DFT results

Q: What does RPA@r2SCAN give for hexagonal InN$_2$Sc (P-6m2)?
A: The E$_{rel}$ (reference: P-3m1 ordering, 50% unlike pairs) is 24.00 meV per atom.

Q: What does r2SCAN meta-GGA give for Cu2SnBi (P-3m1) (P-3m1 order with 25% unlike pairs) (remark: doubtful)?
A: The E$_{rel}$ (reference: P-3m1 ordering, 50% unlike pairs) is -2.192 meV per atom.